{"formula": "hafnium metal", "sg": "P6₃/mmc", "case": "vacancy-assisted scandium migration, on the Hf sublattice, in a pair with one Hf vacancy", "xc": "r2SCAN meta-GGA", "μ(Sc) in the lowest-energy state [Bohr magnetons]": 0, "defect relaxation volume in the ground state [Å3]": -6.9, "closest Sc-Hf contact in the lowest-energy structure [Å]": 3.12}